DFT results

PbMg₄SeTe₄ (R3m) was studied in r2SCAN+rVV10, where its computed band gap equals 1.60 eV.

Within PET-OMat-S (machine-learned potential), ordered MnSi₀.₂₅Ge₀.₇₅ (R3) is found to have a volume of 13.2 Å³ per atom.

Mo₆PtAl (Pm-3) was studied in EAM (force field), where its longitudinal speed of sound in a polycrystal equals 6.014 km/s, its transverse speed of sound in a polycrystal equals 3.183 km/s and its elastic Debye temperature equals 418.4 K.

Heusler Rh₂CuSn (Fm-3m) (+1.2% biaxial strain in the (001) plane) was studied in r2SCAN meta-GGA, where its lowest optical phonon at the zone centre (negative if imaginary) equals 162.9 cm⁻¹.

cubic lanthanum aluminum oxide (Pm-3m) (+0.8% biaxial strain in the (001) plane) was studied in r2SCAN+D4, where its electron effective mass equals 0.54 electron masses.

Within PBEsol+D3, ordered ZnSe₀.₅Te₀.₅ (P3m1) (+3% biaxial strain in the (0001) plane, other dimensions held) is found to have an energy relative to the unstrained cell of 17.49 meV/atom and a mean in-plane stress, positive in tension of 3.375 GPa.

ordered Ge₂.₅Si₀.₅N₄ (R-3m) was studied in PBE0@PBE, where its computed band gap equals 4.11 eV.

Mg₂GeSiO₆ (Cc) (-1.2% biaxial strain in the (010) plane) was studied in HSE06@PBE, where its computed smallest direct gap equals 5.420 eV.

KZnLaH6 (P3m1) (+4.5% shear strain between [0001] and [1-100]) was studied in r2SCAN+D3(BJ)-ATM (remark: without LO-TO splitting), where its highest zone-center phonon equals 1358 cm⁻¹.

ZrW₂MoN₄ (P2/m) (+1.6% uniaxial strain along [100]) was studied in SevenNet-0 (machine-learned potential), where its energy relative to the unstrained cell equals 2.778 meV/atom and its uniaxial stress, positive in tension equals 5.228 GPa.

Within DFT-LDA, Hg₂BiBr (R-3m) is found to have a density of states within about 0.2 eV of the Fermi level of 0.489 states/eV per atom and a mean Fermi velocity of 5.607 10⁵ m/s.

Within DFT (PBE), Pb₂CuO₃ (Immm) is found to have a lattice constant a of 3.546 Å, a lattice constant b of 4.003 Å, a lattice constant c of 13.16 Å, a density of 9.348 g/cm³ and a mean distance to the nearest neighbour of 2.181 Å.

Within optB88-vdW, Y₃SiF₅ (P-62m) (remark: doubtful: the gap is so narrow that the bands may be crossed or inverted) is found to have a computed smallest direct gap of 0.533 eV.

Within LAK, NaKNiF₄ (I4mm) (+2.4% biaxial strain in the (001) plane) is found to have a largest spin moment on one atom of 1.791 μB.

NbP (niobium monophosphide) (I4₁md) (+1.6% biaxial strain in the (001) plane, other dimensions held) was studied in PET-OMAD-S (machine-learned potential), where its lowest optical phonon at the zone centre (negative if imaginary) equals 163.9 cm⁻¹.

Within DFT (PBEsol), AuCo₃In₄ (P3m1) is found to have a density of states within about 0.2 eV of the Fermi level of 0.894 states/eV per atom, a spin polarisation near the Fermi level of -50.42 % and a largest spin moment on one atom of 1.614 μB.

Hf₂NbTi₂C₅ (R3m) (+1.5% biaxial strain in the (0001) plane) was studied in r2SCAN meta-GGA, where its density of states within about 0.2 eV of the Fermi level equals 0.217 states/eV per atom, its energy relative to the unstrained cell equals 9.052 meV/atom and its mean in-plane stress, positive in tension equals 8.424 GPa.

CuBiF₄ (Cmmm) was studied in rVV10+U, where its computed smallest direct gap equals 1.142 eV.

FeSi-type ruthenium monosilicide (P2₁3) (+2% biaxial strain in the (001) plane) was studied in PET-MAD-S 1.6 (machine-learned potential), where its volume equals 13.3 Å³ per atom.

Within SevenNet-l3i5+D3(BJ) (machine-learned potential), ScLuY₂O₆ (I-42m) is found to have a formation energy of -2.96 eV per atom.

SnGeSi₂O₈ (Pm) (at 5 GPa) was studied in DFT (PBE), where its longest distance from Ge to its first shell of neighbours equals 1.921 Å and its change in volume equals -2.122 %.

ordered Zr₀.₅Hf₀.₅C (P4/mmm) was studied in DFT (PBE), where its density equals 9.525 g/cm³, its mean distance to the nearest neighbour equals 2.339 Å, its lattice constant a equals 3.308 Å, its lattice constant c equals 4.679 Å and its mean distance from the Hf site to its 6 nearest neighbours equals 2.339 Å.

In the lab, unstrained SiC (6H, P63mc) shows an electron mass of 0.69 m_e. 6H-carborundum (P6₃mc) (+1.6% biaxial strain in the (0001) plane) was studied in DFT (PBEsol), where its electron effective mass equals 0.45 electron masses.

ordered Ta₀.₅Nb₀.₅W (Pmmm) was studied in DFT (PBEsol), where its formation energy equals -0.06 eV per atom.

Se (elemental selenium) (P3₁21) (-1.2% biaxial strain in the (0001) plane) was studied in PBE+D3(BJ), where its lowest optical phonon at the zone centre (negative if imaginary) equals 129.9 cm⁻¹.

Na₄Au₂CS (Amm2) was studied in DFT (PBEsol) (remark: doubtful), where its density of states within about 0.2 eV of the Fermi level equals 0.043 states/eV per atom.

Ga4AlP5 (Imm2) was studied in GLLB-SC, where its electron effective mass equals 0.34 electron masses.

WMoSSe₃ (P3m1) was studied in HSE06 hybrid DFT, where its computed band gap equals 1.09 eV.

Within r2SCAN+D4, cubic perovskite potassium calcium trifluoride (remark: doubtful) is found to have a hole mass (harmonic mean over directions) of 3.733 m_e.

Mg4SeTe3 (Cm) (-1.5% biaxial strain in the (001) plane) was studied in DFT (PBE), where its lattice constant a equals 16.37 Å, its lattice constant b equals 4.450 Å, its lattice constant c equals 7.879 Å, its density equals 3.637 g/cm³, its mean distance to the nearest neighbour equals 2.698 Å and its shortest distance from Se to its first shell of neighbours equals 2.616 Å.

Within SCAN, Mn₃NiCu₂Al₆ (P2/m) (at 6 GPa) is found to have a density of states within about 0.4 eV of the Fermi level of 0.387 states/eV per atom, a spin polarisation near the Fermi level of -5.55 % and a largest spin moment on one atom of 2.501 μB.

Within SevenNet-l3i5 (machine-learned potential), Cd₆Te₅Se (P31m) is found to have a volume of 35.4 Å³ per atom.